Calculated properties

Crystal  Case  Theory  Remark  a_iso(²⁷Al) [MHz]  Axial part b of the aluminum-27 hyperfine interaction (A∥ = A_iso + 2b) [MHz]
AlN (aluminum nitride)  calcium–lithium complex (Ca_{Al}–Li_{Al}), charge -2, spin 1/2, about Cs symmetry, nucleus: Al with 4 N at 1.86 to 1.90 Å, 4.5 Å from the atom with the most spin, mean of 2 alike  PBEsol on HSE06 geometries  the isotropic part lacks core polarization  1.69  1.16
α-aluminium oxide  sulfur-for-oxygen substitution, charge +1, spin 1/2, about C2 symmetry, nucleus: Al with 5 O at 1.77 to 2.09 Å and 1 S at 2.28 Å, 2.28 Å from the atom with the most spin, mean of 2 alike  r2SCAN on HSE06 geometries  this charge is never the stable one; the isotropic part lacks core polarization  0.18  2.53